Computed values

At the PBEsol level, BaAg2SnS2Se2 in C2 (remark: without LO-TO splitting) shows a highest-frequency Γ mode without LO–TO splitting of 332 cm⁻¹.
At the mBEEF level, palladium-site indium (InPd) in Ni3PdCa2As4 in P-4m2 (1 in 4) (remark: doubtful: it includes the strain energy of another functional's geometry) shows an energy of substitution of 1.4 eV.
According to LDA, CuNiMg4 in P4/mcc has a N(E) within ~0.4 eV of EF of 0.395 states/eV per atom.
At the PBEsol level, CuScBaSe3 in Cmcm shows a V/N of 23 Å^3/atom.
At the HSE06 level, a neutral vanadium monovacancy (v_V) in V3P in Pm-3n (32-atom cell) (remark: doubtful: the average over energy may be far from the value at the Fermi level itself, and can even change the other way) shows a N(E) within ~0.4 eV of EF of 0.413 states/eV per atom.
According to HSE12s, InAg2ScO4 (10-10) in P-3m1 (8.4 Å film) has a theoretical band-gap energy of 2.2 eV.
According to HSE06, germanium-site sodium (NaGe) in ZnCu2GeTe4 in I-4 (1 in 4) has a theoretical energy gap between occupied and unoccupied states of 0.000 eV.
At the PET-OMat-S (machine-learned potential) level, PdRh5Y6 in Cmmm shows a lowest ω_opt(Γ) (< 0 if imaginary) of 71.93 cm⁻¹.